Simulation summary

crystal  space group  case  method  remark  result  measured
[Pd(C2HO4)(H2O)3]⁺ = [Pd(C2O4)(H2O)2] + H2O + H⁺ (aqueous)  -  ligand, in any protonation state: oxalate  DLPNO-CCSD(T)/CBS//B3LYP-D4 plus ωB97M-V/SMD solvation with no outer waters and a literature proton hydration energy  the same calculation in ωB97M-V/SMD missed its lab check; the method's mean absolute error on like measurements is 4.4 log units  pKa at 25 °C -8.6  -
Mn at the symmetric Σ9 (221)[1-10] tilt GB in Mo (bcc)  -  solute in place of Mo, solute density per area 1.12 nm⁻²  PBEsol + Landauer transport  the same calculation in r2SCAN missed its lab check on pure metals' clean boundaries; what a magnetic solute adds depends strongly on the functional; the functionals differ on the solute's moment; may not be converged; its magnetic state is unsure  specific resistance of one spin channel alone (spin up) 1.63 fΩ m²; specific resistance of one spin channel alone (spin down) 1.63 fΩ m²  -
Si diffusion along the coincidence-site-lattice interface between Rh(111) and Al-terminated α-Al2O3(0001)  -  surface cell ratio 3:1, misorientation 30°, ε1 = -2.2% and ε2 = -2.2% in Al2O3  RPBE  the same calculation in r2SCAN missed its lab check; an idealized interface; the cell's two interfaces act on each other across the thin layer  migration barrier of the pair of substitutional Si and a vacancy on Rh sites (along [-101]) 0.92 eV; migration barrier of the pair of substitutional Si and a vacancy on Rh sites (along [1-21]) 0.92 eV; migration barrier of the Si interstitial or interstitialcy (along [-101]) 2.14 eV; migration barrier of the Si interstitial or interstitialcy (along [1-21]) 2.14 eV  -
Si0.5Ge0.5(100) slab with one Si-bound OH and one Ge-bound H per dimer, alternating between the two sides of the row  -  S atom (in F4S, which has no bond to the surface; bonded to 4 F) of reacted SF6 (split into F4S (with no bond to the surface) and 2 × F (on Si)), θ = 0.82 nm⁻²  r2SCAN on r2SCAN+rVV10 geometries  one random arrangement of the alloy; other products may be lower  Bader charge of S (ground state) 2.60 e  -
reaction Ir(acac)(CO)2(g) + 1/2 CH3OH(g) → Ir(s) + Hacac(g) + 1/2 HCHO(g) + 2 CO(g)  -  Hacac: acetylacetone (enol), acac: acetylacetonate  rev-vdW-DF2  this method missed its lab check, putting depositions too far uphill  electronic reaction energy 1.65 eV; reaction free energy with each gas at 1 bar (200 °C) 0.03 eV; reaction free energy with each gas at 1 bar (300 °C) -0.26 eV; reaction free energy with each gas at 1 bar (400 °C) -0.55 eV  -
an NbOI2-type monolayer of HfOF2  -  relaxed from a polar start  r2SCAN+rVV10  not checked against measurements; it has no polar well; another form is lower than the polar one  shortest Hf-O distance (Hf with 6 neighbors) 1.96 Å; longest Hf-O distance (Hf with 6 neighbors) 1.97 Å; Hf-F distance (Hf with 6 neighbors) 2.09 Å  -
aluminium nitride  -  Zr_Al–Zn_Al complex, charge-state-specific ground-state geometry  DFT-r2SCAN  not checked against measurements  lowest principal value of the elastic dipole (positive if it expands the crystal) (charge +1, Fermi level at the valence band top) 14.1 eV; middle principal value of the elastic dipole (positive if it expands the crystal) (charge +1, Fermi level at the valence band top) 16.3 eV; highest principal value of the elastic dipole (positive if it expands the crystal) (charge +1, Fermi level at the valence band top) 16.5 eV  -
Al(C2H5)2Cl adsorbed on the Al/Ir-terminated IrAl(110) surface  -  -  optB88-vdW//rev-vdW-DF2  the same calculation in rev-vdW-DF2 missed its lab check on binding energies  harmonic free energy of adsorption at 10 Pa (400 °C) -0.03 eV  -
amorphous In-Ga mixed oxide with a molar In-to-Ga ratio of 1:2  -  O atom (bonded to 3 Ga; 2.76 Å from the defect) at interstitial H (charge -1; as H on metal; nearest metals Ga at 1.8 Å, In at 2.0 Å, In at 2.1 Å, Ga at 3.0 Å and Ga at 3.6 Å)  DFT-r2SCAN  not checked against measurements; a learned potential made the glass; usually not the lowest form at this charge; without the cell's charged background, about 0.2 eV higher per unit of positive charge; with the core hole its sign may differ  initial-state O 1s binding-energy shift (relative to its element's mean in the defect-free film) -0.07 eV; initial-state O 1s binding-energy shift (relative to the same atom without the defect) -0.08 eV  -
amorphous In-Ga-Zn oxide (In:Ga:Zn = 2:1:3)  -  O atom (bonded to 2 Ga and 1 Zn at 1.83 to 1.89 Å), defect-free, quenched sample 6  DFT-r2SCAN  such values missed their lab check; a learned potential made the glass  quadrupole coupling C_Q of ¹⁷O 5.14 MHz; field-gradient asymmetry η 0.31  -
m-zirconium oxide  -  Cr_Zr center, charge -2, spin 2, about C1 symmetry, nucleus: O with 3 Zr at 2.07 to 2.16 Å, 2.78 Å from the atom with the most spin  r2SCAN on HSE06 geometries  -  quadrupole coupling eQVzz/h of ¹⁷O -0.79 MHz; net spin on the atom (in its Voronoi cell) 0.022 electrons  -
indium(III) phosphide  -  Sn_In–Be_In complex, charge 0, atom: Sn with 4 P at 2.53 to 2.55 Å, part of the defect  PBEsol ΔSCF on r2SCAN geometries  such values missed their lab check, which had only other elements; one k-point can split like atoms by about 0.3 eV  core-level Sn 3d binding-energy shift (relative to Sn on In's site at charge +1) -0.27 eV  -
a-In–Ga–Zn–O with cation ratio In:Ga:Zn = 5:1:3  -  O atom (bonded to 3 In and 1 Zn; 3.09 Å from the defect) at interstitial H (charge -1; as H on metal; nearest metals Zn at 1.7 Å, Zn at 1.9 Å, In at 2.3 Å, Ga at 2.4 Å and Zn at 3.1 Å)  DFT-r2SCAN  not checked against measurements; a learned potential made the glass; usually not the lowest form at this charge; without the cell's charged background, about 0.2 eV higher per unit of positive charge; with the core hole its sign may differ  initial-state O 1s binding-energy shift (relative to its element's mean in the defect-free film) -0.24 eV; initial-state O 1s binding-energy shift (relative to the same atom without the defect) -0.24 eV  -
titanium mononitride  Fm-3m, cubic  (331) surface plane, unreconstructed, vicinal to Ti-terminated (111), lowest-energy step-edge termination (PBEsol, midway chemical potentials), least-coordinated atom Ti with 3 neighbours, 0.67 excess N atoms per period relative to bulk and terraces  DFT-PBEsol  not checked against measurements  work function 3.84 eV  TiN (Fm-3m): work function = 4.7 eV
ordered GeSe0.75S0.25  P-1, triclinic  Ru_i center, ordered alloy  r2SCAN+rVV10  the spin is unsure; a lower state may be missing  unpaired electrons (charge +2) 0.0; unpaired electrons (charge +1) 1; unpaired electrons (charge -1) 1; unpaired electrons (charge -2) 0.0; local moment on the Ru atom (charge +1, in its PAW sphere) 0.29 μB; local moment on the Ru atom (charge -1, in its PAW sphere) 0.24 μB  -
bare Ru(0001) slab  -  C atom (bonded to 2 H, N and C; one of 4 alike) of intact adsorbed SiH2(NEt2)2, θ = 0.63 nm⁻²  r2SCAN+rVV10  at best metastable, as a reacted form is lower  shortest bond length C-H 1.09 Å; longest bond length C-H 1.14 Å; bond length C-N 1.44 Å; bond length C-C 1.52 Å; height above the adsorbate-free surface's top heavy atom 3.1 Å  -
ligand-exchange reaction SiH(CH3)2(N(CH3)2) + BH3 → SiH2(CH3)(N(CH3)2) + BH2CH3 in the gas phase  -  -  transition-state theory with Eckart tunneling on ωB97M-V//ωB97X-D3(BJ)  not checked against measurements; the pair may be trapped as a complex  log10 of the rate constant in cm³ molecule⁻¹ s⁻¹ (100 °C, high-pressure limit) -19.6; log10 of the rate constant in cm³ molecule⁻¹ s⁻¹ (200 °C, high-pressure limit) -18.5; log10 of the rate constant in cm³ molecule⁻¹ s⁻¹ (300 °C, high-pressure limit) -17.7; log10 of the rate constant in cm³ molecule⁻¹ s⁻¹ (400 °C, high-pressure limit) -17.2  -
Al3V  I4/mmm  interstitial C next to a vacancy of Al, vacancy on the 2b Al site, D022 structure  DFT-PBEsol  not checked against measurements  formation energy relative to that of C's most stable site (extreme Al-rich limit, where a native defect costs no energy) 1.32 eV; formation energy relative to that of C's most stable site (extreme V-rich limit, where a native defect costs no energy) 0.57 eV; formation energy relative to that of C's most stable site (chemical potentials midway between their two extremes) 0.94 eV  -
amorphous In-Ga-Zn oxide (In:Ga:Zn = 1:1:2)  -  O atom (bonded to 1 Ga and 2 Zn; to 2 Ga and 1 Zn without the defect; 3.38 Å from the defect) at interstitial H (charge -1; as H on metal; nearest metals Ga at 1.6 Å, In at 2.2 Å, Zn at 2.6 Å, Zn at 2.7 Å and Ga at 3.6 Å)  LAK on r2SCAN geometries  such values missed their lab check; a learned potential made the glass; usually not the lowest form at this charge; includes a lasting rearrangement of the glass  quadrupole coupling C_Q of ¹⁷O 4.57 MHz  -
the aqueous cleavage of the Si-N bond of SiF3-NHCH3 (a cluster model of SiCN) by water  -  3 further explicit waters, in pure water, associative path  PBE0-D3(BJ)/SMD//B3LYP-D4  this method missed its lab check; ωB97M-V's Si-N barriers are far below those from measured etch rates  Gibbs energy barrier at 25 °C (largest rise from the reactants or any minimum reached first) 49.9 kJ/mol; log10 of the Eyring rate per bond in s⁻¹ (25 °C, in pure water) 4.1  -
outward diffusion of S at the Pd(111) surface  -  1.7 S atoms/nm², from its most stable site 2.15 to 4.3 Å deep to that up to 2.15 Å deep  rev-vdW-DF2  not checked against measurements; the saddle leads to a state with a displaced host atom  overall barrier (without zero-point energy) 0.65 eV; zero-point correction to the barrier -0.03 eV; rate prefactor (300 °C) 9.6e+12 s⁻¹  -
surface reaction Al(N(CH3)2)3F(ads) → Al(N(CH3)2)2F(ads) + N(CH3)2(ads) on RuAl(110) with mixed Al/Ru termination  -  -  r2SCAN+rVV10//rev-vdW-DF2  the same calculation in rev-vdW-DF2 missed its lab check; the slab's lower magnetic state isn't used  activation barrier from the adsorbed reactant 0.18 eV  -
bare (010) surface of NiSi (space group Pnma, b < a and b < c)  -  surface Si atom (bonded to 4 Ni and Si, and to N of the adsorbate; 0.2 Å above the adsorbate-free surface's top heavy atom) beside reacted SiMe3(NHSiMe3) (split into C3H9Si (on Si) and C3H10NSi (on Si)), θ = 0.44 nm⁻²  PBEsol ΔSCF on r2SCAN+rVV10 geometries  its lab check passed, but had no case like this; the thin slab distorts; the surface is metastable, as it has a lower form; other products may be lower  core-level Si 2p3/2 binding energy (from the Fermi level, calibrated to one measured line) 99.74 eV; core-level Si 2p3/2 binding-energy shift (relative to the substrate's own line) -0.02 eV  -
β-trisilicon tetranitride  P6_3/m, hexagonal  Ti_Si–B_Si complex, charge 0, spin 1/2, about Cs symmetry, nucleus: B with 4 N at 1.57 to 1.63 Å, part of the defect, 1.63 Å from the atom with the most spin  PBEsol on HSE06 geometries  -  isotropic ¹¹B hyperfine coupling a -10.7 MHz; axial ¹¹B hyperfine coupling b (A∥ = a + 2b) 1.29 MHz; quadrupole coupling eQVzz/h of ¹¹B -0.43 MHz; net spin on the atom (in its Voronoi cell) -0.005 electrons  -
amorphous In-Zn mixed oxide with a molar In-to-Zn ratio of 2:1  -  O atom (bonded to 3 In and 1 Zn; 3.50 Å from the defect) at an O vacancy holding two H (charge +2; as one H on metal and a hydroxyl; the missing O was bonded to 1 In and 2 Zn; nearest metals Zn at 1.7 Å, In at 2.1 Å, Zn at 2.5 Å, In at 3.4 Å and In at 3.5 Å)  LAK on r2SCAN geometries  such values missed their lab check; a learned potential made the glass  quadrupole coupling C_Q of ¹⁷O 1.06 MHz  -
the reaction Co(acac)3(g) + 2 SiHCl3(g) + 21/2 H2(g) → CoSi2(s) + 2 CH3CCH(g) + 9/2 C2H4(g) + 6 HCl(g) + 6 H2O(g)  -  acac: acetylacetonate  ωB97M-V with measured sublimation enthalpies and rev-vdW-DF2's formation energy of the solid  this method missed its lab check  reaction enthalpy at 298 K 6.33 eV  -
reaction of CH3C(O)OOH with GeF(OH)2(GeH3) in water to give CH3COOH and GeF(OH)2(OGeH3)  -  purely implicit solvation in pure water, undissociated molecules at 1 M  DLPNO-CCSD(T)/CBS//B3LYP-D4 plus ωB97M-V/SMD solvation  checked against only a few measurements  Gibbs energy of reaction at 25 °C -362.9 kJ/mol  -
gas-phase oxidative addition Ir[MeNC(Me)NMe](CO)2 + CH3CH2I → Ir[MeNC(Me)NMe](C2H5)I(CO)2  -  Me-amd: N,N'-dimethylacetamidinate  ωB97M-V//ωB97X-D3(BJ)  this method missed its lab check on transition metals' reaction enthalpies; the path may end in a higher isomer of the product  reaction enthalpy at 298 K -104.7 kJ/mol; Gibbs energy of reaction at 100 °C and 1 bar -33.0 kJ/mol; Gibbs energy of reaction at 200 °C and 1 bar -13.5 kJ/mol; Gibbs energy of reaction at 300 °C and 1 bar 5.8 kJ/mol; Gibbs energy of reaction at 400 °C and 1 bar 25.0 kJ/mol  -
•N≡Ga3 dangling bond with an added F, near the interface of Al2SiO5 on GaN(0001)  -  interface 2 (Al2SiO5 on N-polar GaN(000-1)), 1.2 Å into the GaN  DFT-HSE06  one site in one model; the site was built around H, so may be tight; a lower structure may be missing; the passivant doesn't stay bonded at the defect; the defect moves or rebonds away from this site; its depth differs with its charge; not checked against measurements  binding energy (positive if bound) relative to interstitial F 5.1 Å into the GaN (Fermi level at mid-gap of GaN) 3.31 eV; binding energy (positive if bound) relative to interstitial F 5.1 Å into the GaN (Fermi level at the CBM of GaN) 3.04 eV  -
4H-carborundum  -  hydrogen interstitial complexed with a vanadium atom occupying a silicon lattice site, Si(k) site, total magnetization 1 μ_B (q = +1) and 2 μ_B (q = 0)  DD-r2SCAN  such values missed their lab check  vertical emission energy if radiative (electron capture at charge +1) 1.65 eV; vertical photoionization energy (electron release from charge 0) 2.67 eV; vertical emission energy if radiative (hole capture at charge 0) 0.83 eV; vertical photoionization energy (hole release from charge +1) 1.85 eV  -
zirconium  P6_3/mmc, hexagonal  Zr-site Sc at an ⟨a⟩ edge dislocation of the prismatic slip system, b = 1/3⟨11-20⟩, line direction [0001], slip plane (1-100), one defect per 10.2 Å of dislocation line  DFT-PBEsol  the same calculation in r2SCAN missed its lab check in other metals; only the best place tried, as it's hardly bound or is repelled  binding energy to the dislocation (positive if they attract) 0.00 eV  -
bare WC(0001), ending in W  -  ordered monolayer of the phosphonic acid C6H7O3P (R-PO(OH)2 → RPO3H* + ½ H2, R = phenyl), 3.42 molecules per nm², 1 per cell  rev-vdW-DF2  this kind of calculation missed its lab check  monolayer thickness (from the uncoated surface's top atom to the molecules', not counting H) 7.3 Å  -